Simulation summary

We ran DFT (PBEsol) on the band of the antisymmetric Sn-H stretch of SnH3 bonded to Si (one mode per cell) at the reacting site after the step SnH4(g) → SnH3* + H* (at the two atoms of one dimer (bare Si and bare Si)) on clean Si(001)-2×1 (2.4 nm² cell) (remark: not checked against measurements; the product may have lower forms; rough, from few k-points) and found that its infrared band strength per cell, summed over the two in-plane axes is 240 km/mol.
When the band of the bend of OH bonded to Si (the 3rd highest in wavenumber of 3 such; 4 modes per cell) at the reacting site before the step O-H* + SiMe3Cl → O-SiMe3* + HCl on amorphous SiO2 with 4.1 OH per nm² (1.5 nm² cell) is calculated with r²SCAN+rVV10 (remark: not checked against measurements; one small patch, and a learned potential made the glass), the infrared intensity I⊥ (per cell, field perpendicular to the surface plane) is 110 km/mol.